{"compound": "the gas-phase dissociation PO2F → POF + O", "method": "r2SCAN-D4//ωB97X-D3(BJ)", "remark": "not checked against measurements", "bond dissociation energy at 0 K [eV]": 4.89}
{"compound": "the gas-phase dissociation SnMe3(vinyl) → SnMe3 + C2H3", "method": "PBE0-D3(BJ)//ωB97X-D3(BJ)", "remark": "not checked against measurements", "bond dissociation energy at 0 K [eV]": 3.20}
{"compound": "gas-phase dissociation SnMe3(OMe) → SnMe3 + OCH3", "method": "ωB97M-V//ωB97X-D3(BJ)", "remark": "not checked against measurements", "bond dissociation energy at 0 K [eV]": 3.47}
{"compound": "gas-phase dissociation MeCp → C6H6 (SMILES CC1=CC=C[C]1) + H", "system": "parent molecule: methylcyclopentadienyl radical", "method": "PBE0-D3(BJ)//ωB97X-D3(BJ)", "remark": "not checked against measurements", "bond dissociation energy at 0 K [eV]": 4.74}
{"compound": "dissociation of CrS₃ into CrS₂ and S in the gas phase", "method": "PBE0-D3(BJ)//ωB97X-D3(BJ)", "remark": "not checked against measurements", "bond dissociation energy at 0 K [eV]": 2.99}
{"compound": "dissociation of PbOF into PbF and O in the gas phase", "method": "ωB97M-V//ωB97X-D3(BJ)", "remark": "not checked against measurements", "bond dissociation energy at 0 K [eV]": 2.69}
{"compound": "the gas-phase dissociation GaMeF2 → GaMeF + F", "method": "B2GP-PLYP-D3(BJ)//ωB97X-D3(BJ)", "remark": "not checked against measurements", "bond dissociation energy at 0 K [eV]": 5.50}
{"compound": "bond scission in a free ZrCl₂(NH₂) molecule to form ZrCl₂ and NH₂", "method": "PBE0-D3(BJ)//ωB97X-D3(BJ)", "remark": "not checked against measurements", "bond dissociation energy at 0 K [eV]": 4.45}
{"compound": "the gas-phase dissociation Fe(CO)3(CNMe) → Fe(CO)2(CNMe) + CO", "system": "CNMe: methyl isocyanide", "method": "r2SCAN-D4//ωB97X-D3(BJ)", "remark": "not checked against measurements; a ground state's spin is unsure", "bond dissociation energy at 0 K [eV]": 1.67}
{"compound": "dissociation of InH(OH) into In(OH) and H in the gas phase", "method": "PBE0-D3(BJ)//ωB97X-D3(BJ)", "remark": "not checked against measurements", "bond dissociation energy at 0 K [eV]": 0.88}
{"compound": "the gas-phase dissociation GeMe3(SMe) → GeMe2(SMe) + CH3", "method": "ωB97M-V//ωB97X-D3(BJ)", "remark": "not checked against measurements", "bond dissociation energy at 0 K [eV]": 3.33}
{"compound": "dissociation of ZnI₂ into ZnI and I in the gas phase", "method": "PBE0-D3(BJ)//ωB97X-D3(BJ)", "remark": "not checked against measurements", "bond dissociation energy at 0 K [eV]": 3.17}